the reaction BN* → B* + N* on Ni-terminated δ-Ni2Si(100) (axes b < a < c); r²SCAN+rVV10//rev-vdW-DF2 (remark: the same calculation in rev-vdW-DF2 missed its lab check; the saddle has no imaginary mode on a rigid slab; the surface itself rearranges); activation barrier relative to the adsorbed reactant 2.02 eV
wz-ZnO with a cation-site Be concentration of 8.33%, (0001) film at +1% biaxial strain, one quasi-random Zn44Be4O48 cell, single domain; r2SCAN meta-GGA (remark: the same calculation in r2SCAN+rVV10 missed its lab check); out-of-plane d33,f of a substrate-clamped film 6.40 pm/V
disilicon dinitride oxide (Si₂N₂O) [Cmc2₁], B at the Si position (B_Si), charge +1, spin 1, about C1 symmetry, nucleus: Si with 1 O at 1.61 Å and 3 N at 1.69 to 1.80 Å, 4.28 Å from the atom with the most spin; DD-PBE0 on HSE06 geometries; Voronoi atomic spin population ρ -0.003 electrons
amorphous ternary oxide containing indium and zinc in a mole ratio of 1 to 1, O atom (bonded to 4 In; 3.32 Å from the defect) at interstitial H (charge +1; as a hydroxyl; nearest metals Zn at 2.4 Å, In at 2.5 Å, Zn at 2.6 Å, In at 2.7 Å and Zn at 2.7 Å); r2SCAN meta-GGA (remark: not checked against measurements; a learned potential made the glass; includes a lasting rearrangement of the glass; without the cell's charged background, about 0.2 eV higher per unit of positive charge; with the core hole its sign may differ); ΔEB(O 1s, initial state) with respect to the pristine-film O average -0.06 eV; O 1s binding energy shift in the initial-state approximation, relative to the same atom without the defect 0.10 eV
amorphous form of Ga₂O₃, O atom (bonded to 3 Ga; 3.84 Å from the defect) at interstitial H (charge -1; as a hydroxyl; nearest metals Ga at 2.4 Å, Ga at 2.4 Å, Ga at 2.8 Å, Ga at 3.2 Å and Ga at 3.4 Å); r2SCAN meta-GGA (remark: not checked against measurements; a learned potential made the glass; metals trap two of the electrons, and in HSE06 such forms are almost never as stable as charge +1; includes a lasting rearrangement of the glass; without the cell's charged background, about 0.2 eV higher per unit of positive charge; with the core hole its sign may differ); ΔEB(O 1s, initial state) with respect to the pristine-film O average 0.32 eV; O 1s binding energy shift in the initial-state approximation, relative to the same atom without the defect 0.23 eV
interstitial In solute atom in hydrogen-containing amorphous silicon nitride (SiN:H, 20% H), charge +1, mean over cells; r2SCAN meta-GGA (remark: the glass is a bond-switching model; the guest binds to a flaw of the glass in some cells); QTAIM charge of In at the start of migration 0.77 e; total magnetic moment in the initial state of migration 0 μ_B; In nearest-neighbor distance before migration 2.42 Å; strain energy of the glass in the initial state of migration 0.50 eV
bare bixbyite In2O3(111), reaction InCl3* + en(g) → InCl3(en)* (en = ethylenediamine) at a top In atom (originally bonded to 5 O), 1.78 nm² cell; HSE06-D3(BJ)//r²SCAN+rVV10 (remark: not checked against measurements; a state may be metastable; the last uptake includes an O atom's return to its site); ΔE of ligand uptake -2.37 eV
substrate-free alpha-Al₂O₃ film (R-3c corundum) with (0001) orientation and 8 layers of cations, indexed on a 4.8 × 4.8 × 13.0 Å cell, with 1 × (O replaced by NH) on each face per 20 Å² cell; r²SCAN+rVV10 (remark: not checked against measurements; sensitive to the arrangement of H; the k-mesh can miss a band edge); mean ionization potential (IP) of the top and bottom surfaces 5.33 eV; Eea averaged over the two sides 0.89 eV; calculated band gap Eg (counting any surface states) 4.44 eV
α-cristobalite SiO₂(101) with 4.9 single Si-OH groups per nm², reaction O-HfBr3* + NH3 → O-HfBr2(NH2)* + HBr (co-reactant's ligand exchange; following O-H* + HfBr4 → O-HfBr3* + HBr; the grafted Hf is bonded to one O and one OH of the surface), 1.63 nm² cell; transition-state theory on rev-vdW-DF2//r²SCAN+rVV10 (remark: r2SCAN+rVV10 missed its lab check on barriers; the products lie above the transition state); log10 r (r in s⁻¹ per free site), from the gas phase at 1 Torr and 300 °C -2.5; log10 r (r in s⁻¹ per free site), from the gas phase at 1 Torr and 400 °C -1.9; log10 of the surface reaction rate constant in s⁻¹, starting from the adsorbed state, at 100 °C -7.6; log10 of the surface reaction rate constant in s⁻¹, starting from the adsorbed state, at 200 °C -3.4; log10 of the surface reaction rate constant in s⁻¹, starting from the adsorbed state, at 300 °C -0.6; log10 of the surface reaction rate constant in s⁻¹, starting from the adsorbed state, at 400 °C 1.3
free-standing (-111) slab of monoclinic (P21/c) Hf₀.₅Zr₀.₅O₂ with 6 cation layers, Hf and Zr in alternate planes, bare, doped with 1 Sr for Hf and 1 O vacancy per 44 Å² cell, dopants in the second cation layer; r²SCAN+rVV10 (remark: this method missed its lab check; includes a move of the O vacancy to the surface); segregation energy from the film's middle (negative if favorable) -0.794 eV per Sr
bare Ru(0001) surface, reaction HfCl4 → HfCl3* + Cl* at a full inhibitor layer of hexafluoroacetylacetone (enol) (bound by Hhfac → C5HO2F6* + ½ H2; 2.5 per nm²), 1.57 nm² cell; optB88-vdW//r²SCAN+rVV10 (remark: not checked against measurements; the inhibitors move aside, over an unknown barrier; the top may be a constrained point on the way into the layer); transition-state level, with the zero of energy at the separated reactants 0.14 eV; ΔETS, inhibited minus uninhibited surface, each at its best site 2.39 eV
CoHf₂P [P2₁/m], r2SCAN structure, axes b < a < c; HSE06 + Boltzmann transport with a constant relaxation time (remark: the same calculation in r2SCAN missed its lab check on Hall coefficients for a constant mean free path); ordinary ⟨RH⟩ (295 K, B → 0, orientation average) 0.454 ×10⁻¹⁰ m³/C
clean Si(100)-p(2×2) (buckled dimers) + 5.1 HF/nm², recoil ejection of SiF2 from the surface, kick along the outward normal to the group SiF2 as a whole, which has 2 Si-Si bonds to the surface and whose Si lies 1.37 Å below the highest atom, 1.18 nm² cell at 0 K; r2SCAN meta-GGA (remark: Bader's method divides the host's own bonds unreliably); atoms-in-molecules (AIM) charge on the kicked Si before the impulse 1.43 e; pre-recoil average Bader net charge of the silicon atoms bonded to it 0.08 e
4H-silicon carbide, Zr at the Si position (Zr_Si), 4H polytype, quasi-cubic (k) Si site, neutral, 1e20 defects/cm³, averaged over directions; PBEsol (partly with r²SCAN force constants) + T-matrix and Boltzmann transport (remark: the same calculation in r2SCAN missed its lab check; from a small supercell, whose images affect the defect strongly); lattice thermal conductivity (T = 300 K, boundary mean free path Λb = 20 nm) 25.0 W m⁻¹ K⁻¹; lattice thermal conductivity (T = 300 K, boundary mean free path Λb = 100 nm) 51.9 W m⁻¹ K⁻¹; lattice thermal conductivity (T = 300 K, boundary mean free path Λb = 1000 nm) 82.5 W m⁻¹ K⁻¹
reaction IrCp(CO)2* → IrCp(CO)* + CO* on Ir(211); rev-vdW-DF2 (remark: this method missed its lab check; it probably has a faster way to split); transition-state level on the energy profile, with the gas-phase reactant as zero -4.83 eV
perovskite-phase LaAlO₃, (001) film at 0% biaxial strain, space group P-1, pseudocubic axes a ≤ b, single domain at 0 K and fixed strain; DFT (PBEsol) (remark: not checked against measurements; its symmetry isn't settled); minimum eigenvalue of the total (electronic + ionic) dielectric tensor 25.0; intermediate principal static relative permittivity 26.7; largest principal static dielectric constant 29.1